First-principles data

At the GGA-PBEsol level, ordered La2Pt3Zn0.5Hg0.5Sn4 (I-42m) (remark: doubtful: the cell and its end members may not have kept one structure) shows a ΔE_mix vs. P-4m2 La2Pt3ZnSn4 and P-4m2 La2Pt3HgSn4 of -2.015 meV/atom.